Calculated properties

Task: estimate the DFT-LDA result for a neutral vacant As site (Va_As) (site 3 of 5) in monoclinic Ga2InB2As5 (space group Cm) (30 atoms per supercell).
Answer: calculated HOMO-LUMO gap 0.000 eV

Task: estimate the hybrid DFT (HSE06) result for rhombohedral TlLiNa2Cl6 (space group R3).
Answer: calculated HOMO-LUMO gap 3.818 eV

Q: What does r²SCAN+D4 give for Si substituting for N (next to 4 In) in In4GaN5 (space group I-4) (1 in 15)?
A: The calculated HOMO-LUMO gap is 0.000 eV.

Task: estimate the SCAN+rVV10 result for a neutral vacant Sb site (Va_Sb) (site 3 of 4) in trigonal AlIn2AsSb2 (space group P3m1) (36 atoms per supercell).
Answer: calculated HOMO-LUMO gap 0.000 eV

Q: What does DFT-LDA give for triclinic AlGa2PSb2 (space group P1)?
A: The calculated HOMO-LUMO gap is 0.165 eV.

Q: What does hybrid DFT (HSE06) give for Al incorporated on the Sn sublattice (Al_Sn) (site 3 of 3) in monoclinic ordered Sn0.1875Ge0.8125 (space group Cm) (1 out of 6)?
A: The calculated HOMO-LUMO gap is 0.000 eV.

Task: estimate the WC result for Al substituting for Sn in Cd3ZnSn2O8 (space group Imm2) (1 in 4).
Answer: calculated HOMO-LUMO gap 0.000 eV

Q: What does vdW-DF-cx give for P incorporated on the O sublattice (P_O) (site 2 of 3) in monoclinic SO3 (sulfur trioxide) (space group P21/c) (1 out of 24)?
A: The calculated HOMO-LUMO gap is 0.986 eV.

Task: estimate the DFT (PBEsol) result for Ga incorporated on the Al sublattice (Ga_Al) in antiperovskite AlY3C (1 out of 8).
Answer: calculated HOMO-LUMO gap 0.000 eV

Q: What does r²SCAN+D4 give for As substituting for S (next to 2 Hg and 2 Zn) in Cd2Hg2ZnS5 (space group I-4m2) (20% As)?
A: The calculated HOMO-LUMO gap is 0.000 eV.

Q: What does rVV10 give for a neutral V-on-W antisite (site 1 of 2) in W2VReS8 (space group Pmm2) (24-atom cell)?
A: The calculated HOMO-LUMO gap is 0.000 eV.

Q: What does DFT (PBEsol) give for Se incorporated on the Ti sublattice (Se_Ti) in c-titanium disulfide (1 out of 16)?
A: The calculated HOMO-LUMO gap is 0.068 eV.

Q: What does optB88-vdW give for In4P2AsSb (space group Pmm2)?
A: The calculated HOMO-LUMO gap is 0.000 eV.

Task: estimate the hybrid DFT (HSE06) result for Al substituting for Pb (next to 6 Te) in Pb3Sn3SeTe5 (space group P2/m) (1 in 6).
Answer: calculated HOMO-LUMO gap 0.000 eV

Q: What does hybrid DFT (HSE06) give for Au incorporated on the Cd sublattice (Au_Cd) (site 1 of 2) in monoclinic Hg2CdTe3 (space group Pm) (1 out of 4)?
A: The calculated HOMO-LUMO gap is 0.000 eV.

Q: What does hybrid DFT (HSE06) give for Cu incorporated on the Co sublattice (Cu_Co) (site 2 of 2) in monoclinic Co3Se4O10Cl2 (space group C2/m) (1 out of 6)?
A: The calculated HOMO-LUMO gap is 2.865 eV, the total spin moment per cell is 16 μB and the largest local spin magnetic moment μ_spin is 2.729 μB.

Task: estimate the rVV10 result for Al incorporated on the In sublattice (Al_In) in β-indium monoselenide (space group P63/mmc) (1 out of 16).
Answer: calculated HOMO-LUMO gap 0.100 eV

Task: estimate the r²SCAN0 result for Ti incorporated on the Al sublattice (Ti_Al) (next to 1 N) in rhombohedral Al6C3N2 (space group R-3m) (1 out of 24) (remark: doubtful: a hybrid seldom loses a moment, so this one has probably kept a false state from its start).
Answer: calculated HOMO-LUMO gap 0.000 eV, total spin moment per cell 0.000 μB and largest local spin magnetic moment μ_spin 0.000 μB

Q: What does rev-vdW-DF2 give for tetragonal In7P5As2 (space group I-4m2)?
A: The calculated HOMO-LUMO gap is 0.000 eV.

Task: estimate the SCAN+rVV10 result for Pb incorporated on the In sublattice (Pb_In) in hexagonal ordered In0.5Ga0.5Se0.5Te0.5 (space group P63mc) (1 out of 8) (remark: doubtful: the moment doesn't fit the electron count, so bands are partly filled on this k-mesh).
Answer: calculated HOMO-LUMO gap 0.000 eV

Task: estimate the PBE0 result for Te incorporated on the I sublattice (Te_I) in triclinic HfBr2I2 (space group P-1) (1 out of 12).
Answer: calculated HOMO-LUMO gap 2.123 eV, total spin moment per cell 1 μB and largest local spin magnetic moment μ_spin 0.562 μB

Q: What does DFT (PBEsol) give for Se incorporated on the S sublattice (Se_S) in tetragonal HgAg2GeS4 (space group I-42m) (1 out of 16)?
A: The calculated HOMO-LUMO gap is 0.042 eV.

Q: What does hybrid DFT (HSE06) give for Cl substituting for S in stannite Cu2ZnGeS4 (space group I-42m) (5% Cl)?
A: The calculated HOMO-LUMO gap is 0.959 eV, the total spin moment per cell is 1 μB and the largest local spin magnetic moment μ_spin is 0.227 μB.

Q: What does r²SCAN+D3(BJ) give for Be substituting for Bi (3-fold site) in laitakarite (Bi4Se3) (space group R-3m) (1 in 16) (remark: doubtful: the moment doesn't fit the electron count, so bands are partly filled on this k-mesh)?
A: The calculated HOMO-LUMO gap is 0.000 eV.